{"compound": "PtZn4Ag4", "space_group": "Cm", "method": "HSE06 hybrid DFT", "ΔE_f [eV atom⁻¹]": -0.16}
{"compound": "Cu3Zr4(100) surface", "space_group": "I4/mmm", "system": "8.0 Å slab", "method": "EAM (force field)", "specific surface energy [J/m^2]": 1.43}
{"compound": "ScYCSe", "space_group": "R3m", "method": "HISS", "electron effective mass m* [m₀]": 0.35}
{"compound": "ThPo2Br2(001) surface", "space_group": "C2/m", "system": "6.7 Å slab", "method": "HSEsol", "calculated lowest direct band-gap energy E_dir [eV]": 1.680}
{"compound": "NiPtTa4(101) surface", "space_group": "P4/mcc", "system": "3.9 Å slab", "method": "PET-OMat-S (machine-learned potential)", "specific surface energy [J/m^2]": 2.46}
{"compound": "InAgSiSe4", "space_group": "I-4", "method": "r2SCAN meta-GGA", "ΔE_f [eV atom⁻¹]": -0.54}
{"compound": "Sc5SiSeS4", "space_group": "C2/m", "method": "DFT (PBEsol)", "ΔE_f [eV atom⁻¹]": -1.74}
{"compound": "Ga4InPt3Ca2", "space_group": "C222", "method": "r2SCAN meta-GGA", "a-axis length [Å]": 5.965, "lattice parameter b [Å]": 5.982, "cell length c [Å]": 10.96}
{"compound": "Mg3SiGe", "space_group": "Pmc21", "method": "r2SCAN meta-GGA", "N(E) within ~0.4 eV of E_F [states/eV per atom]": 0.266, "ΔH_mix relative to Mg3Si2 (P4/mbm) and Mg3Ge2 (P4/mbm) [meV/atom]": 2.941}
{"compound": "InAgP2Se6", "space_group": "P-31c", "system": "2D form, 2 monolayers", "method": "r2SCAN+rVV10", "conduction band minimum below the vacuum level [eV]": 4.46}
{"compound": "V4SiSb2(101) surface", "space_group": "I4/mcm", "system": "4.2 Å slab", "method": "MACE-MPA-0 (machine-learned potential)", "specific surface energy [J/m^2]": 1.33}
{"compound": "AlB2SbAs2", "space_group": "Cm", "method": "r2SCAN meta-GGA", "remark": "doubtful: it relaxed to a cell whose proportions differ from the given one's by over 8%", "elastic-constant Debye temperature T_D [K]": 454.8}
{"compound": "ε-FeSi", "space_group": "P213", "system": "point defect Rh_Fe, on 1 of 32 sublattice sites", "method": "AM05", "remark": "doubtful: it includes the strain energy of another functional's geometry", "substitution energy [eV]": 1.80}
{"compound": "HgGeSe(010) surface", "space_group": "P21/m", "system": "5.9 Å slab", "method": "DFT-LDA", "conduction band minimum below the vacuum level [eV]": 4.13}
{"compound": "Ti4Fe5Al", "space_group": "P4/mmm", "system": "neutral Al vacancy, 40-atom cell", "method": "r2SCAN+rVV10", "N(E) within ~0.4 eV of E_F [states/eV per atom]": 0.494, "electron spin polarization in an energy window around E_F [%]": -16.80, "total magnetic moment per cell [μB]": 9.747, "largest single-site spin moment (m_max) [μB]": 1.875}
{"compound": "Nb2Se", "space_group": "P4/nmm", "method": "r2SCAN-L", "remark": "doubtful: it includes the strain energy of another functional's geometry", "ΔE_f [eV atom⁻¹]": -0.56}